Task: estimate the r2SCAN+rVV10 result for F-43m BeSe(110) on I41/amd BaCu2O2(100).
Answer: ideal work of separation 0.356 J m-2, shortest interatomic distance across the interface 2.37 Å and interface dipole -0.127 eV

Task: estimate the r2SCAN+rVV10 result for cubic HfO2 (111)/hexagonal ZnO (10-10).
Answer: ideal work of separation 1.49 J m-2, shortest interatomic distance across the interface 1.96 Å and interface dipole 0.548 eV

Q: What does r2SCAN+rVV10 with HSE06 band edges give for P212121 BaSiO3(001) on P42/mnm GeO2(100)?
A: The valence-band edge of BaSiO3 above that of GeO2 is -0.944 eV and the conduction-band edge of BaSiO3 above that of GeO2 is 1.77 eV.

Task: estimate the r2SCAN+rVV10 result for trigonal NiTe2 (0001)/tetragonal In (101).
Answer: ideal work of separation 0.796 J m-2, shortest interatomic distance across the interface 3.08 Å and work function of NiTe2 minus that of In 0.695 eV

Task: estimate the r2SCAN+rVV10 result for orthorhombic ZrSi2 (010)/tetragonal BaSrTi2O6 (110) [perovskite (100)] (remark: this method failed a lab check: work of separation).
Answer: ideal work of separation 2.51 J m-2

Task: estimate the r2SCAN+rVV10 result for rhombohedral MgCN2 (01-12)/cubic KCl (100).
Answer: ideal work of separation 0.267 J m-2, shortest interatomic distance across the interface 2.77 Å and interface dipole 0.662 eV

Q: What does r2SCAN+rVV10 with HSE06 band edges give for rhombohedral SmSI (0001) covered by orthorhombic Ca3Ti2O7 (100) (remark: 4f levels left out)?
A: The valence-band edge of Ca3Ti2O7 above that of SmSI is 1.16 eV and the conduction-band edge of Ca3Ti2O7 above that of SmSI is 2.02 eV.

Q: What does r2SCAN+rVV10 give for cubic NaCl (100)/hexagonal CuAlO2 (10-10)?
A: The ideal work of separation is 0.288 J m-2, the shortest interatomic distance across the interface is 2.71 Å and the interface dipole is -0.677 eV.

Q: What does r2SCAN+rVV10 with HSE06 band edges give for monoclinic As2Te3 (001) covered by cubic Li2Se (111)?
A: The valence-band edge of Li2Se above that of As2Te3 is -0.316 eV and the conduction-band edge of Li2Se above that of As2Te3 is 2.70 eV.

Q: What does r2SCAN+rVV10 give for cubic InSb (110)/cubic PbTe (110), fit 2?
A: The ideal work of separation is 0.797 J m-2, the shortest interatomic distance across the interface is 2.91 Å and the interface dipole is 0.210 eV.

Q: What does r2SCAN+rVV10 with HSE06 band edges give for orthorhombic GeSe (100) covered by trigonal SrGeTeO6 (11-22)?
A: The valence-band edge of SrGeTeO6 above that of GeSe is -3.80 eV and the conduction-band edge of SrGeTeO6 above that of GeSe is 0.112 eV.

Q: What does r2SCAN+rVV10 give for hexagonal YSi2 (10-10)/orthorhombic Bi2O2S (110), fit 3 (remark: this method failed a lab check: work of separation)?
A: The ideal work of separation is 0.610 J m-2.

Task: estimate the r2SCAN+rVV10 with HSE06 band edges result for a vertical PtTe2/PtSeS heterostructure of monolayers (remark: unreliable, as it has next to no gap; this method failed a lab check: barrier for holes).
Answer: valence-band edge of PtSeS above that of PtTe2 -1.88 eV

Task: estimate the r2SCAN+rVV10 result for cubic K2Pt (111)/rhombohedral Al2O3 (01-12).
Answer: ideal work of separation 0.714 J m-2, shortest interatomic distance across the interface 2.55 Å and interface dipole -2.70 eV

Task: estimate the r2SCAN+rVV10 result for cubic InP (110)/rhombohedral RbErS2 (10-14).
Answer: ideal work of separation 0.586 J m-2, shortest interatomic distance across the interface 2.63 Å and interface dipole 1.28 eV

Q: What does r2SCAN+rVV10 with HSE06 band edges give for cubic Si (111) covered by rhombohedral RbSmSe2 (0001), fit 2 (remark: 4f levels left out)?
A: The valence-band edge of RbSmSe2 above that of Si is 0.396 eV and the conduction-band edge of RbSmSe2 above that of Si is 1.79 eV.